compound & case & theory & remark & result \\
\hline
Si dangling bond (backed by three O) after F addition, near the SiO$_2$/Si(001) interface (model 2) & 2.6 Å into the amorphous SiO2 from interface 1 & r2SCAN & one site in one model; the site was built around H, so may be tight; a lower structure may be missing; not checked against measurements & binding energy (positive if bound) relative to a free F atom (charge 0 before and after) 7.11 eV; binding energy (positive if bound) relative to a free F atom (Fermi level at the VBM of Si) 7.11 eV; binding energy (positive if bound) relative to a free F atom (Fermi level at mid-gap of Si) 7.11 eV; binding energy (positive if bound) relative to a free F atom (Fermi level at the CBM of Si) 7.11 eV \\
C dangling bond (backed by three Si, a C adatom over a second-layer C) with added F near the interface of nitrided SiO2 on the polar faces of 4H-SiC & 0.4 Å into the amorphous SiO2 from interface 1, the Si face, (0001), of 4H-SiC against nitrided SiO2 & HISS & one site in one model; the site was built around H, so may be tight; a lower structure may be missing; not checked against measurements & binding energy (positive if bound) relative to a free F atom (charge +1 before and after) 1.21 eV; binding energy (positive if bound) relative to a free F atom (charge 0 before and after) 4.96 eV; binding energy (positive if bound) relative to a free F atom (Fermi level at the VBM of 4H-SiC) 2.59 eV; binding energy (positive if bound) relative to a free F atom (Fermi level at mid-gap of 4H-SiC) 3.90 eV; binding energy (positive if bound) relative to a free F atom (Fermi level at the CBM of 4H-SiC) 4.96 eV \\